crystal & space group & system & theory & remark & result \\
\hline
orthorhombic antimony triselenide & Pnma, #62 & Na interstitial & r2SCAN+rVV10 with HSE06 band edges & the carriers may be the host's own; a lower state may be missing; a further charge may be stable & only stable charge 1 e \\
rhombohedral LAO & - & Mg-Si pair (Mg_Al–Si_Al), lowest formation energy configuration for each q & DD-r2SCAN & rough, as the host's stress is far from linear; not checked against measurements & relaxation volume (charge +1, Fermi level at the valence band top) 2.8 Å³; relaxation volume (charge +1, Fermi level at the conduction band bottom) 1.5 Å³ \\
wurtzite GaN & P63mc & F on N's site next to Zn on Ga's site, in its lowest form at each charge & r²SCAN & one charge would lose its carrier to a band; not checked against measurements & transition level above valence band (+1/-1) 2.55 eV; pressure coefficient of the transition level's height above the valence band (+1/-1) -1 meV/GPa; pressure coefficient of the transition level's depth below the conduction band (+1/-1) 36 meV/GPa \\
InGaZnO4 & P2/m & Sn on Ga's site next to W on In's site, with its cations ordered, on the In site with 6 O neighbours at a mean 2.19 Å, net spin 1 μB at charge +3 and 2 μB at charge +2 & DD-r2SCAN & the same atoms are lower as another defect; the pair isn't bound at some charges; such values missed their lab check & emission width at 0 K (hole capture at charge +2) 0.46 eV \\